DFT results

Calculations on gaseous BCl2(OEt) (name: dichloro(ethoxy)borane) with PBE0-D3(BJ)//ωB97X-D3(BJ) (remark: not checked against measurements; the ion is at best metastable; a dipole-bound anion wouldn't show in this basis) yield an adiabatic electron affinity (AEA) of -0.22 eV.
Calculations on gaseous Si(iPr)F2 (name: difluoro(isopropyl)silicon) with B2GP-PLYP-D3(BJ)//ωB97X-D3(BJ) yield an adiabatic electron affinity (AEA) of 1.59 eV.